DFT results

Within PET-OMat-S (machine-learned potential), monoclinic Hf2ZrTiN4 (space group P2/m, No. 10) ((001) in-plane biaxial strain of -2%) is found to have an atomic volume of 11 Å³/atom.
tetragonal HfTi3NbN5 (space group I4mm, No. 107) was studied in r²SCAN, where its atomic volume equals 10 Å³/atom.
rhombohedral CuSbTe2 (space group R3m, No. 160) was studied in PBE, where its atomic volume equals 33 Å³/atom.
CrB-type YSi (space group Cmcm) (+2.4% biaxial strain in the (100) plane) was studied in MACE-MPA-0 (machine-learned potential), where its atomic volume equals 22 Å³/atom.
Within PBE, CoCu2In (space group P4/mmm) is found to have an atomic volume of 14 Å³/atom.
trigonal InGa3Se3S (space group P3m1, No. 156) was studied in PBE+D3(BJ), where its atomic volume equals 25 Å³/atom.
Within r²SCAN, monoclinic W3MoGeSi7 (space group Cm, No. 8) ((001) in-plane biaxial strain of +2.4%) is found to have an atomic volume of 14 Å³/atom.
tetragonal Ag3CuNi2Sn2 (space group P-4m2, No. 115) (uniaxial [100] strain of +1.6%) was studied in SevenNet-l3i5 (machine-learned potential), where its atomic volume equals 16 Å³/atom.